DFT results

bare Mo(110), reaction [C6H17N2Si]* + Mo(CO)6 → [C6H17N2Si]Mo(CO)5* + CO at a full inhibitor layer of bis(dimethylamino)dimethylsilane (bound by SiMe2(NMe2)2 → SiC6H17N2* + ½ H2; 2.0 per nm²), 1.54 nm² cell, gas at 10 Pa by transition-state theory on rev-vdW-DF2//r2SCAN+rVV10 (remark: not checked against measurements; an unconfirmed saddle; other bonds change too; with estimated vibrations) -> log10 of the net rate per site in s⁻¹ at 150 °C, for this reaction in the absence of competing ones -21.9, log10 of the net rate per site in s⁻¹ at 250 °C, for this reaction in the absence of competing ones -18.2, log10 of the net rate per site in s⁻¹ at 350 °C, for this reaction in the absence of competing ones -15.6
W (110), bare, reaction [C2H3O2]* + HfCl4 → Cl* + [C2H3O2]HfCl3* at a full inhibitor layer of acetic acid (bound by AcOH → C2H3O2* + ½ H2; 7.4 per nm²), less one molecule per cell,, 1.48 nm² supercell, gas pressure 10 Pa by transition-state theory on r2SCAN+rVV10 (remark: not checked against measurements; the product can fall back, so it assumes a further step that takes 1 s; with estimated vibrations) -> log10 of the net rate per site in s⁻¹ at 150 °C, for this reaction in the absence of competing ones -19.0, log10 of the net rate per site in s⁻¹ at 250 °C, for this reaction in the absence of competing ones -18.1, log10 of the net rate per site in s⁻¹ at 350 °C, for this reaction in the absence of competing ones -17.4
OH-terminated amorphous SiO2 (4.1 OH nm⁻²), reaction [C2H3O2]* + HfCp(OMe)3 → OMe* + [C2H3O2]Hf(C5H5)(OMe)2 (HfCp(OMe)3 = (cyclopentadienyl)trimethoxohafnium) at a full inhibitor layer of acetic acid (bound by AcOH + OH* → C2H3O2* + H2O; 3.4 per nm²), 1.45 nm² supercell, gas pressure 10 Pa by transition-state theory on r2SCAN+rVV10 (remark: not checked against measurements; one patch of a glass that a learned potential made; the slab has a lower form; with estimated vibrations) -> log10 of the net rate per site in s⁻¹ at 150 °C, for this reaction in the absence of competing ones -5.3, log10 of the net rate per site in s⁻¹ at 250 °C, for this reaction in the absence of competing ones -5.3, log10 of the net rate per site in s⁻¹ at 350 °C, for this reaction in the absence of competing ones -5.3
OH-terminated amorphous TiO2 (4.1 OH nm⁻²), reaction [C4H9S]* + Ru(EtCp)2 → EtCp* + [C4H9S]Ru(EtCp) (Ru(EtCp)2 = bis(ethylcyclopentadienyl)ruthenium) at a full inhibitor layer of butanethiol (bound by BuSH + OH* → C4H9S* + H2O; 2.7 per nm²), less one molecule per cell,, 1.46 nm² supercell, gas pressure 10 Pa by transition-state theory on HSE06-D3(BJ)//r2SCAN+rVV10 (remark: not checked against measurements; a higher saddle may lie on the way; from a constrained structure, not a true saddle; one patch of a glass that a learned potential made; the constraint may raise the top; the products lie above the transition state; with estimated vibrations) -> log10 of the net rate per site in s⁻¹ at 150 °C, for this reaction in the absence of competing ones -18.5, log10 of the net rate per site in s⁻¹ at 250 °C, for this reaction in the absence of competing ones -15.3, log10 of the net rate per site in s⁻¹ at 350 °C, for this reaction in the absence of competing ones -13.1
bare TiN(100) surface, reaction Ru(EtCp)2 → C14H17Ru* + H* (by C-H scission, on the surface's metal atoms; Ru(EtCp)2 = bis(ethylcyclopentadienyl)ruthenium) at a full inhibitor layer of hexamethyldisilazane (bound by SiMe3(NHSiMe3) → Si2C6H18N* + ½ H2; 1.7 per nm²), less one molecule per cell,, 1.78 nm² supercell, gas pressure 10 Pa by transition-state theory on r2SCAN+rVV10 (remark: not checked against measurements; assumes that the H is carried off; from a constrained structure, not a true saddle; its electronic state is in doubt; other bonds change too; with estimated vibrations) -> log10 of the net rate per site in s⁻¹ at 150 °C, for this reaction in the absence of competing ones 2.5, log10 of the net rate per site in s⁻¹ at 250 °C, for this reaction in the absence of competing ones 2.3, log10 of the net rate per site in s⁻¹ at 350 °C, for this reaction in the absence of competing ones 1.8
hydroxylated monoclinic ZrO2(-111), with 4.5 bridging OH per nm², reaction SiMe2(NMe2)2 → SiMe2(NMe2)* + NMe2* (SiMe2(NMe2)2 = bis(dimethylamino)dimethylsilane), 1.33 nm² cell, gas at 10 Pa by transition-state theory on rev-vdW-DF2//r2SCAN+rVV10 (remark: this method missed its lab check on sticking probabilities; a lower path may exist; includes a rearrangement of the surface; the product can fall back, so it assumes a further step that takes 1 s; with estimated vibrations) -> log10 of the net rate per site in s⁻¹ at 150 °C, for this reaction in the absence of competing ones -9.5, log10 of the net rate per site in s⁻¹ at 250 °C, for this reaction in the absence of competing ones -8.5, log10 of the net rate per site in s⁻¹ at 350 °C, for this reaction in the absence of competing ones -9.4, log10 of the net rate per site in s⁻¹ at 450 °C, for this reaction in the absence of competing ones -10.4
amorphous Si3N4 with 4.3 NH2 and 4.3 NH per nm², reaction Mo(CO)6 → MoC6O6(NH2)* (in which the surface's Si-N bond parts, with what it took from the surface in brackets) at a full inhibitor layer of acetylacetone (enol) (bound by Hacac + NH2* → C5H7O2* + NH3; 3.4 per nm²), 1.16 nm² cell, gas at 10 Pa by transition-state theory on HSE06-D3(BJ)//r2SCAN+rVV10 (remark: not checked against measurements; from a constrained structure, not a true saddle; its edge-sharing tetrahedra may be unusually reactive; one patch of a glass that a learned potential made; the final products' energy is unknown; the slab has a lower form; with estimated vibrations) -> log10 of the net rate per site in s⁻¹ at 150 °C, for this reaction in the absence of competing ones -48.4, log10 of the net rate per site in s⁻¹ at 250 °C, for this reaction in the absence of competing ones -39.2, log10 of the net rate per site in s⁻¹ at 350 °C, for this reaction in the absence of competing ones -32.9
OH-terminated amorphous HfO2 (6.7 OH nm⁻²), reaction O-H* + Ru(EtCp)2 → O-Ru(EtCp)* + EtCpH (Ru(EtCp)2 = bis(ethylcyclopentadienyl)ruthenium) at a full inhibitor layer of acetylacetone (enol) (bound by Hacac + OH* → C5H7O2* + H2O; 3.3 per nm²), 1.19 nm² supercell, gas pressure 10 Pa by transition-state theory on optB88-vdW//r2SCAN+rVV10 (remark: not checked against measurements; a higher saddle may lie on the way; a surface atom is drawn up, over an unknown barrier; an unconfirmed saddle; crowded by its periodic images; one patch of a glass that a learned potential made; with estimated vibrations) -> log10 of the net rate per site in s⁻¹ at 150 °C, for this reaction in the absence of competing ones -38.3, log10 of the net rate per site in s⁻¹ at 250 °C, for this reaction in the absence of competing ones -31.0, log10 of the net rate per site in s⁻¹ at 350 °C, for this reaction in the absence of competing ones -26.3
bare Cu(111), reaction Hf(NMe2)4 → Hf(NMe2)3* + NMe2* (Hf(NMe2)4 = tetrakis(dimethylamido)hafnium) at a full inhibitor layer of benzotriazole (bound by benzotriazole → C6H4N3* + ½ H2; 4.7 per nm²), less one molecule per cell,, 1.48 nm² cell, gas at 10 Pa by transition-state theory on optB88-vdW//r2SCAN+rVV10 (remark: not checked against measurements; from a constrained structure, not a true saddle; the final products' energy is unknown; the inhibitors move aside, over an unknown barrier; with estimated vibrations) -> log10 of the net rate per site in s⁻¹ at 150 °C, for this reaction in the absence of competing ones -30.9, log10 of the net rate per site in s⁻¹ at 250 °C, for this reaction in the absence of competing ones -26.1, log10 of the net rate per site in s⁻¹ at 350 °C, for this reaction in the absence of competing ones -22.7
amorphous Al2O3 with 7.2 OH per nm², reaction Mo(CO)6 → Mo(CO)5* + CO at a full inhibitor layer of hexanethiol (bound by HexSH + OH* → C6H13S* + H2O; 4.5 per nm²), 1.11 nm² cell, gas at 10 Pa by transition-state theory on rev-vdW-DF2//r2SCAN+rVV10 (remark: not checked against measurements; from a constrained structure, not a true saddle; one patch of a glass that a learned potential made; the final products' energy is unknown; the slab has a lower form; with estimated vibrations) -> log10 of the net rate per site in s⁻¹ at 150 °C, for this reaction in the absence of competing ones -59.2, log10 of the net rate per site in s⁻¹ at 250 °C, for this reaction in the absence of competing ones -48.0, log10 of the net rate per site in s⁻¹ at 350 °C, for this reaction in the absence of competing ones -40.3
OH-terminated amorphous Ta2O5 (4.7 OH nm⁻²), reaction Ru(tmm)(CO)3 → Ru(tmm)(CO)2* + CO (Ru(tmm)(CO)3 = tricarbonyl(trimethylenemethane)ruthenium) at a full inhibitor layer of butanethiol (bound by BuSH + OH* → C4H9S* + H2O; 3.1 per nm²), less one molecule per cell,, 1.27 nm² supercell, gas pressure 10 Pa by transition-state theory on r2SCAN+rVV10 (remark: not checked against measurements; an unconfirmed saddle; one patch of a glass that a learned potential made; the slab has a lower form; with estimated vibrations) -> log10 of the net rate per site in s⁻¹ at 150 °C, for this reaction in the absence of competing ones -16.6, log10 of the net rate per site in s⁻¹ at 250 °C, for this reaction in the absence of competing ones -13.6, log10 of the net rate per site in s⁻¹ at 350 °C, for this reaction in the absence of competing ones -11.5
bare Ru(0001), reaction Et2S → C2H5S* + C2H5* (Et2S = diethyl sulfide), 1.01 nm² cell, gas at 10 Pa by transition-state theory on rev-vdW-DF2//r2SCAN+rVV10 (remark: this method missed its lab check on sticking probabilities; a lower path may exist; with estimated vibrations) -> log10 of the net rate per site in s⁻¹ at 150 °C, for this reaction in the absence of competing ones 3.6, log10 of the net rate per site in s⁻¹ at 250 °C, for this reaction in the absence of competing ones 4.3, log10 of the net rate per site in s⁻¹ at 350 °C, for this reaction in the absence of competing ones 4.2, log10 of the net rate per site in s⁻¹ at 450 °C, for this reaction in the absence of competing ones 3.8
native oxide of Co metal (wurtzite CoO(0001) model, 5.7 bridging OH groups per nm²), reaction OH* + H2 → H* + H2O, 1.40 nm² supercell, gas pressure 10 Pa by transition-state theory on HSE06-D3(BJ)//r2SCAN+rVV10 (remark: r2SCAN+rVV10 missed its lab check on barriers; with estimated vibrations) -> log10 of the net rate per site in s⁻¹ at 150 °C, for this reaction in the absence of competing ones -9.8, log10 of the net rate per site in s⁻¹ at 250 °C, for this reaction in the absence of competing ones -6.7, log10 of the net rate per site in s⁻¹ at 350 °C, for this reaction in the absence of competing ones -4.7, log10 of the net rate per site in s⁻¹ at 450 °C, for this reaction in the absence of competing ones -3.2
Si(100)-2×1:H, with a single H on every dimer atom, reaction EtOH → OEt* + H* (by O-H scission, opening one of the surface's Si-Si bonds; EtOH = ethanol), 1.18 nm² supercell, gas pressure 10 Pa by transition-state theory on r2SCAN+rVV10 (remark: this method missed its lab check on sticking probabilities) -> log10 of the net rate per site in s⁻¹ at 150 °C, for this reaction in the absence of competing ones -9.7, log10 of the net rate per site in s⁻¹ at 250 °C, for this reaction in the absence of competing ones -7.8, log10 of the net rate per site in s⁻¹ at 350 °C, for this reaction in the absence of competing ones -6.4, log10 of the net rate per site in s⁻¹ at 450 °C, for this reaction in the absence of competing ones -5.9
amorphous WO3 with 4.1 OH per nm² (a model of tungsten's native oxide), reaction O-H* + MoCl5 → O-MoCl4* + HCl at a full inhibitor layer of butanethiol (bound by BuSH + OH* → C4H9S* + H2O; 4.1 per nm²), less one molecule per cell,, 1.46 nm² cell, gas at 10 Pa by transition-state theory on optB88-vdW//r2SCAN+rVV10 (remark: not checked against measurements; a structure isn't fully relaxed; from a constrained structure, not a true saddle; one patch of a glass that a learned potential made; the constraint may raise the top; the true top may be higher; with estimated vibrations) -> log10 of the net rate per site in s⁻¹ at 250 °C, for this reaction in the absence of competing ones -5.2, log10 of the net rate per site in s⁻¹ at 400 °C, for this reaction in the absence of competing ones -3.4, log10 of the net rate per site in s⁻¹ at 550 °C, for this reaction in the absence of competing ones -2.8
a-MoO3 with 4.1 OH/nm² (Mo native oxide model), reaction pyridine → C5H5N(H)* (in which the surface's O-H bond parts, with what it took from the surface in brackets), 1.46 nm² supercell, gas pressure 10 Pa by transition-state theory on ωB97M-V//r2SCAN+rVV10 (remark: r2SCAN+rVV10 missed its lab check on sticking probabilities; no saddle was found; one patch of a glass that a learned potential made; other bonds change too; the product can fall back, so it assumes a further step that takes 1 s) -> log10 of the net rate per site in s⁻¹ at 150 °C, for this reaction in the absence of competing ones 4.5, log10 of the net rate per site in s⁻¹ at 250 °C, for this reaction in the absence of competing ones 2.9, log10 of the net rate per site in s⁻¹ at 350 °C, for this reaction in the absence of competing ones 0.5, log10 of the net rate per site in s⁻¹ at 450 °C, for this reaction in the absence of competing ones -1.3
bare C54 TiSi2(001) surface, reaction Hf(NMe2)4 → Hf(NMe2)3* + NMe2* (Hf(NMe2)4 = tetrakis(dimethylamido)hafnium) at a full inhibitor layer of butylphosphonic acid (bound by BuPO3H2 → PC4H10O3* + H*; 3.8 per nm²), 1.57 nm² supercell, gas pressure 10 Pa by transition-state theory on r2SCAN+rVV10 (remark: not checked against measurements; from a constrained structure, not a true saddle; other bonds change too; the slab has a lower form; the top may be a constrained point on the way into the layer; with estimated vibrations) -> log10 of the net rate per site in s⁻¹ at 150 °C, for this reaction in the absence of competing ones -21.3, log10 of the net rate per site in s⁻¹ at 250 °C, for this reaction in the absence of competing ones -18.6, log10 of the net rate per site in s⁻¹ at 350 °C, for this reaction in the absence of competing ones -16.7